Simulation summary

We ran HISS on V_O near the orthorhombic Hf0.5Zr0.5O2(100)/amorphous Al2O3 interface (depth 2.1 Å into o-Hf0.5Zr0.5O2 measured from interface 1, 2 Hf + 1 Zr coordination) (remark: one site in one model; shallow levels aren't counted) and found that its favoured charge state with the Fermi level at the valence band edge of orthorhombic Hf0.5Zr0.5O2 is 2 e and its lowest-formation-energy charge state at the CBM of orthorhombic Hf0.5Zr0.5O2 is -2 e.